compound, symmetry, method, remark, formation energy from the elements [eV atom⁻¹], lab value
Al3Os2Ca, "P4/mmm, tetragonal", HSE06, -, -0.4, -
full-Heusler Pd2MgSb, -, PET-OMAD-S (machine-learned potential), -, -0.6, -
Y2RuNi3, R-3m, vdW-DF-C09, -, -0.4, -
YNbO4, P2/c, r2SCAN, -, -3.5, -
YZr2Ni, P4mm, LDA, -, -0.2, -
In2O3, C2/m, WC, doubtful: it includes the strain energy of another functional's geometry, -1.7, "In2O3 (cubic, Ia-3): formation enthalpy = -925.79 kJ/mol (298.15 K)"
SnHf2S3Se3, "P3m1, trigonal", HSE06+D3(BJ), doubtful: it includes the strain energy of another functional's geometry, -1.3, -
ordered Ba1.5Sr0.5GeSe4, "Pm, monoclinic", LDA, doubtful: it includes the strain energy of another functional's geometry, -1.3, -
Zr3Sc, "P4/mmm, tetragonal", PET-OMat-S (machine-learned potential), -, 0.0, -
In3SbTe2, "P-3m1, trigonal", LDA, -, -0.2, -
ordered Ta1.5Nb0.5GaB, "Cm, monoclinic", PET-OMat-S (machine-learned potential), -, -0.4, -
BiRhI6, C2, PET-MAD-S 1.6+D3(BJ) (machine-learned potential), -, -0.7, -